Simulation summary

- ordered Ba0.6Sr0.4MnO3 in P-3m1, no. 164: r2SCAN net magnetic moment μ 0.1 μB per atom